DFT results

Within r²SCAN+rVV10 + transition-state theory with a kT/h prefactor, vacant O site near the junction of GeO2 with the (001) surface of Ge (1.9 Å into the amorphous GeO2 from interface 1, total charge 0, reaction: Ge-Ge + H2O → Ge-OH + H-Ge) (remark: one path at one site in one model; may include a change elsewhere in the stack; the products have a lower arrangement; not checked against measurements) is found to have a log10 of the backward rate constant in s⁻¹, including ZPE correction, at 125 °C of 0.0 and a log10 of the backward rate constant in s⁻¹, including ZPE correction, at 400 °C of 5.5.